| Compound | System | Functional | Remark | Maximum Si-H bond length within the adsorbate [Å] | Si–Si bond distance in the adsorbate [Å] |
|---|---|---|---|---|---|
| Si2H6 on the hfac-covered Ir(111) surface (1.9 hfac nm⁻²) | 1.61 nm² cell, hfac: hexafluoroacetylacetonate | rev-vdW-DF2 | an adsorbed state may be short-lived; only a state on top of the layer, and a chemisorbed one may have been missed; it may split as it lands | 1.50 | 2.35 |
| Si2H6 adsorbed on Si-terminated PtSi(011) (axes b < a < c) precovered with 4.4 PF3 per nm² | supercell area of 1.58 nm² | rev-vdW-DF2 | the layer rearranges into a lower form than its reference; the search may have missed a lower arrangement of the layer | 1.50 | 2.34 |